First-principles data

| formula | case | theory | remark | result |
|---|---|---|---|---|
| solution-phase equilibrium C2H3O2⁻ + [Pd(H2O)4]²⁺ ⇌ [Pd(C2H3O2)(H2O)3]⁺ + H2O (solvent: water) | ligand, in any protonation state: acetate | PBE0-D3(BJ)/SMD//B3LYP-D4 with 12 explicit outer waters | the same calculation in ωB97M-V/SMD missed its lab check; the method's mean absolute error on like measurements is 2.2 log units; a structure keeps a stray imaginary mode | log10 of the stability constant at 25 °C 7.1 |
| Ta substituting for W in amorphous WN | site-averaged | DFT (r2SCAN) | not checked against measurements; a learned potential made the glass; sites were chosen for an easy hop of the host's atom | ΔE‡ for the hop into a neighboring W vacancy 1.05 eV |
| amorphous In-Ga-Zn oxide (In:Ga:Zn = 4:2:3) | Zn atom (neighbours O at 1.91, 1.92, 2.02 and 2.02 Å; nearest metal In at 2.88 Å), defect-free, quenched sample 1 | HSE06 ΔSCF on r²SCAN geometries | not checked against measurements; a learned potential made the glass | XPS chemical shift ΔEb of the Zn 2p level relative to its mean in the defect-free film 0.15 eV |
| the first transition state in the aqueous cleavage of the Si-N bond of Si(NH2)3-NHSiH3 (a cluster model of silicon nitride) by acid hydrolysis with H3O⁺ | 3 further explicit waters, etchant at 1 mol/L, associative path; at this point: Si-O forms | ωB97M-V/SMD//B3LYP-D4 | - | Si-N WBO (bond to leaving group) 0.79; central Si atomic charge (IAO) 1.74 e; IAO charge on the leaving N -1.19 e; bond order (Wiberg) of the nascent Si–O bond 0.16 |
| CHCC* → CH* + C2* on Ni(111) | - | r²SCAN+rVV10//rev-vdW-DF2 | not checked against measurements | reaction energy relative to isolated adsorbed species, without coadsorbate interactions 0.19 eV |
| Rh substituting for Zr in amorphous Ni50Zr50 | site-averaged | RPBE on r²SCAN geometries | the same calculation in r2SCAN missed its lab check; a learned potential made the glass; only 1 site gave a value; sites were chosen for an easy hop of the host's atom | ΔEa vs Zr self-diffusion, vacancy hop (barrier difference − binding) 0.76 eV |
| product-side complex on the gas-phase ligand-exchange pathway from InCl3 + Zn(C2H5)2 to In(C2H5)Cl2 + Zn(C2H5)Cl | singlet state | ωB97X-D3(BJ) | - | length of the In–Cl bond that is cleaved in the reaction 2.51 Å; Mayer bond order of the In–Cl bond broken in the reaction 0.47; length of the Zn–C bond that is cleaved in the reaction 4.84 Å; Mayer bond order of the Zn–C bond broken in the reaction 0.00; r(In–C) for the bond made in the reaction 2.12 Å; Mayer bond order (MBO) of the In–C bond created during the reaction 1.04 |
| surface reaction CH3CH_ads → CH2CH_ads + H_ads on single-crystal Mo(321) | - | harmonic transition-state theory on rev-vdW-DF2 | this method missed its lab check on barriers | log10(kf/s⁻¹) at 200 °C 11.8; log10(kf/s⁻¹) at 300 °C 12.0; log10(kf/s⁻¹) at 400 °C 12.2; base-10 logarithm of the per-site reverse rate constant in s⁻¹ at 300 °C and unit coverages 4.0 |
| gas-phase dissociation SiF2(OiPr) → SiF2 + OiPr | - | ωB97M-V//ωB97X-D3(BJ) | not checked against measurements | ΔE_diss(0 K) 2.71 eV |
| gas-phase dissociation InH(NMe2)⁺ → InH⁺ + NMe2 | - | ωB97M-V//ωB97X-D3(BJ) | not checked against measurements | fragmentation energy at 0 K 2.61 eV |
| gas-phase DI process e⁻ + Mo(CO)(NH3) → 2e⁻ + Mo(CO)⁺ + NH3 | - | B2GP-PLYP-D3(BJ)//ωB97X-D3(BJ) | not checked against measurements | thermochemical threshold at 0 K 7.38 eV |
| bare W(110) | reaction Hf(NO3)4 → HfN3O10* + O* + NO* (in which further bonds part too), 1.13 nm² cell | r²SCAN+rVV10 | not checked against measurements; other bonds change too | adsorbed-product state energy with respect to the isolated reactants -11.21 eV |